Computed values

Calculations on ordered Mg₀.₂₅Hg₀.₇₅S (No. 160) with DFT (PBEsol) yield an average volume per atom of 25 Å^3/atom.

Calculations on RuCoPtPd (Pmmm) with PBEsol+SOC yield a density of states N(E) averaged over approximately E_F ± 0.2 eV of 1.513 states/eV per atom, a highest spin magnetic moment among all atomic sites of 1.561 Bohr magnetons and a magnitude of the largest atomic orbital magnetic moment of 0.091 Bohr magnetons.

Calculations on La2GeCl2 (R-3m) (+0.8% biaxial strain in the (0001) plane) with r2SCAN+D3(BJ) yield a strain energy per atom of 0.994 meV per atom and a mean in-plane normal stress in the tension-positive convention of 0.716 GPa.

With r2SCAN meta-GGA, we obtain for Br₄PbTl₂ (No. 12) (-2.4% uniaxial strain along [100]) a reciprocal of the direction-averaged inverse hole effective mass of 0.454 mₑ.

Calculations on SSe₂Y₂ (No. 160) (on the lattice of Bi2SSe2) with DD-RSH-CAM yield a theoretical smallest direct gap of 3.823 eV.

Calculations on FeCo4Ga3 (R-3m) (-3% biaxial strain in the (0001) plane, other dimensions held) with PBEsol+DMFT yield a theoretical E_g of 0.0 eV.

With HISS, we obtain for SnGeSi (P-3m1) a density of states N(E) averaged over approximately E_F ± 0.2 eV of 0.083 states/eV per atom.

Calculations on ordered Mg₀.₂₅Hg₀.₇₅Se₀.₅Te₀.₅ (No. 35) with PET-MAD-S 1.6+D3(BJ) (machine-learned potential) yield an average volume per atom of 31 Å^3/atom.

Calculations on CrRb₃Te₄ (No. 217) (-0.5% biaxial strain in the (001) plane) with HSE12s yield a net magnetization of 0.1 μB/atom.

With r2SCAN+rVV10, we obtain for ordered WS₁.₅Se₀.₅ (No. 8) (+2.4% biaxial strain in the (100) plane, other dimensions held) a theoretical smallest direct gap of 1.576 eV.

With HSE06 hybrid DFT, we obtain for CdAl4Sb4Se (R3m) (+2.4% uniaxial strain along [11-20], other dimensions held) a theoretical E_g of 1.4 eV.

Calculations on CoPtAgCu (Pmm2) with PBEsol+SOC yield a net magnetization of 0.5 μB/atom.

With mBEEF, we obtain for O₉Sr₃Ta₂Ti (No. 164) (-2.4% uniaxial strain along [11-20]) a density of states N(E) averaged over approximately E_F ± 0.4 eV of 0.229 states/eV per atom, a strain energy per atom of 5.918 meV per atom and a σ (uniaxial, tension positive) of -5.952 GPa.

With LAK, we obtain for BiIn₂LaO₆ (No. 187) (remark: doubtful: it includes the strain energy of another functional's geometry) a formation energy of -2.3 eV per atom.

Calculations on FeGaIrPt (No. 216) with HSE06 hybrid DFT yield a formation energy of -0.5 eV per atom.

Calculations on B20 AlPt (No. 198) with DFT (PBEsol) yield a density of states N(E) averaged over approximately E_F ± 0.2 eV of 0.211 states/eV per atom.

Calculations on CsF₆HgSc (No. 149) with DFT (PBEsol) yield a theoretical E_g of 3.3 eV.

Calculations on bromoform (CHBr₃) (No. 173) with DFT-LDA (remark: doubtful) yield a reciprocal of the direction-averaged inverse hole effective mass of 3.887 mₑ.

Calculations on CaIn2Bi (P4/mmm) with PET-MAD-S 1.6 (machine-learned potential) yield a K_0 of 38 GPa.

Calculations on SiSe2 (P-3m1) with r2SCAN+D3(BJ) yield an energy per atom referenced to the P21/c structure of 107.5 meV per atom.

Calculations on ordered Ti₂MnRh₂AuAl₁.₅Ga₀.₅ (No. 42) with HSE06 hybrid DFT yield a theoretical E_g of 0.0 eV.

With PET-OMat-S (machine-learned potential), we obtain for Ag2SnSbS4 (P2/m) a lowest Γ-point phonon frequency excluding acoustic modes (imaginary reported as negative) of 50.00 cm⁻¹.

Calculations on Ge₂Hf₂Ni₄Si₂Zr (No. 71) with r2SCAN meta-GGA yield a density of states N(E) averaged over approximately E_F ± 0.4 eV of 0.346 states/eV per atom, a polycrystalline shear modulus in the Voigt-Reuss-Hill approximation of 113.4 GPa, a VRH Young's modulus of 280.6 GPa, a ν (Hill average) of 0.237, a polycrystalline longitudinal elastic wave velocity v_l of 5.941 km/s and a polycrystalline shear wave velocity of 3.487 km/s.

Calculations on Mn4Fe4Co (I4/mmm) with MS-PBEl yield a net magnetization of 1.7 μB/atom.